First-principles data

Task: estimate the hybrid DFT (HSE06) result for the (001) face of BiCuO2 in P2_1/m, #11 (terminated by O over Bi, from the bulk band edges).
Answer: electron affinity χ 3.2 eV